Crystal  Symmetry  System  Functional  Result
Ge2CO6  C222  on the lattice of Si2CO6  DFT (PBE)  me* 0.53 mₑ
K4Sb3Br3  Cm  -  DFT (PBEsol)  DOS within ~0.2 eV of EF 0.365 states/eV per atom